Calculated properties

Hf₂ZrVN₄ (hafnium zirconium vanadium nitride) (Pmmm, orthorhombic), at 6 GPa by PBEsol+DMFT => largest long-lived d-shell local moment in the paramagnetic state 2.096 μB, largest unscreened (instantaneous) d-shell local moment 2.501 μB
Mn2Ni3AlS8 (R-3m) by PBEsol+DMFT => largest long-lived d-shell local moment in the paramagnetic state 4.468 μB, largest unscreened (instantaneous) d-shell local moment 4.538 μB
MoCrSb4 (Cm), +2.4% biaxial strain in the (001) plane by PBEsol+DMFT => largest long-lived d-shell local moment in the paramagnetic state 2.891 μB, largest unscreened (instantaneous) d-shell local moment 3.304 μB
CoNiCu₃ intermetallic (Imm2, orthorhombic) by PBEsol+DMFT => largest long-lived d-shell local moment in the paramagnetic state 1.248 μB, largest unscreened (instantaneous) d-shell local moment 1.692 μB, quasiparticle mass enhancement 1/Z 3.527
PdPtOCl₂ (C2/c, monoclinic) by PBEsol+DMFT => largest long-lived d-shell local moment in the paramagnetic state 0.060 μB, largest unscreened (instantaneous) d-shell local moment 0.840 μB
Nb₇Mo intermetallic (P4/mmm, tetragonal) by PBEsol+DMFT => largest long-lived d-shell local moment in the paramagnetic state 0.139 μB, largest unscreened (instantaneous) d-shell local moment 1.749 μB, quasiparticle mass enhancement 1/Z 1.115
HfRhNiZn intermetallic (I4̄m2, tetragonal) by PBEsol+DMFT => largest long-lived d-shell local moment in the paramagnetic state 0.037 μB, largest unscreened (instantaneous) d-shell local moment 1.158 μB, quasiparticle mass enhancement 1/Z 1.086
MoSn₂S₂Se₄ (P3m1, trigonal), at 3 GPa by PBEsol+DMFT => largest long-lived d-shell local moment in the paramagnetic state 0.374 μB, largest unscreened (instantaneous) d-shell local moment 1.915 μB, quasiparticle mass enhancement 1/Z 1.312
TiCuSiP (P4/nmm), on the lattice of ZrCuSiP by PBEsol+DMFT => largest long-lived d-shell local moment in the paramagnetic state 0.079 μB, largest unscreened (instantaneous) d-shell local moment 1.613 μB, quasiparticle mass enhancement 1/Z 1.109
NaFeP (sodium iron phosphide) (P4/nmm, tetragonal), at 1.5 GPa by PBEsol+DMFT => largest long-lived d-shell local moment in the paramagnetic state 0.207 μB, largest unscreened (instantaneous) d-shell local moment 1.712 μB, quasiparticle mass enhancement 1/Z 1.384
C₆H₈Cl₆Cu₂N₄ (P1̄, triclinic), -1.6% biaxial strain in the (001) plane by PBEsol+DMFT (remark: not the ground state) => largest long-lived d-shell local moment in the paramagnetic state 0.049 μB, largest unscreened (instantaneous) d-shell local moment 0.316 μB, quasiparticle mass enhancement 1/Z 1.006
NiCuH₆ (nickel copper hydride) (R3̄, rhombohedral) by PBEsol+DMFT => largest long-lived d-shell local moment in the paramagnetic state 0.034 μB, largest unscreened (instantaneous) d-shell local moment 0.896 μB, quasiparticle mass enhancement 1/Z 1.027
Na₂LiFeH₆ (sodium lithium iron hydride) (Fm3̄m, cubic) by PBEsol+DMFT => largest long-lived d-shell local moment in the paramagnetic state 1.134 μB, largest unscreened (instantaneous) d-shell local moment 1.629 μB
NbAg₃ intermetallic (Fm3̄m, cubic) by PBEsol+DMFT => largest long-lived d-shell local moment in the paramagnetic state 0.256 μB, largest unscreened (instantaneous) d-shell local moment 1.933 μB, quasiparticle mass enhancement 1/Z 1.200
B2 TaRu, at 4.5 GPa by PBEsol+DMFT => largest long-lived d-shell local moment in the paramagnetic state 0.227 μB, largest unscreened (instantaneous) d-shell local moment 1.512 μB, quasiparticle mass enhancement 1/Z 1.175
CrFePt₆ intermetallic (P4/mmm, tetragonal), +1.6% biaxial strain in the (110) plane, other dimensions held by PBEsol+DMFT => largest long-lived d-shell local moment in the paramagnetic state 3.795 μB, largest unscreened (instantaneous) d-shell local moment 3.981 μB